DFT results

beta-Al2O5Ti [Cmcm], uniaxial strain ε = +1% along [001] by r2SCAN → distance from Ti to its farthest first-shell neighbor 2.161 Å, strain averaged over the two transverse directions -0.243 %
Sc4TiVNi6 [C2/m], at 10 GPa by r2SCAN → distance from Ti to its farthest first-shell neighbor 2.553 Å, volumetric strain -6.845 %
Cs2TiF4Cl2 [C2/m], at 3 GPa by PBEsol → distance from Ti to its farthest first-shell neighbor 1.858 Å, volumetric strain -24.48 %
orthorhombic MoSe8TiW2 [Pmm2] by r2SCAN+rVV10 → distance from Ti to its farthest first-shell neighbor 2.610 Å